At the r2SCAN with half a core hole level, an O atom (neighbours Zn at 1.82 Å (which has 3 O), In at 2.09 Å (5 O), In at 2.10 Å (5 O)) in amorphous mixed oxide of indium, gallium and zinc in the atomic proportions 5:1:6 (quenched structure 5, no defects, broadening of 1 eV, energy axis shifted so the ZnO peak matches experiment) (remark: not checked against measurements; a learned potential made the glass) shows a maximum cross-section σ_max of the 1st of 3 O K-edge absorption peaks of 1.14 Mb, a X-ray absorption cross-section σ at the 2nd of 3 O K-edge peaks of 0.71 Mb and a maximum cross-section of the 3rd of 3 peaks in the O K-edge absorption spectrum of 0.54 Mb.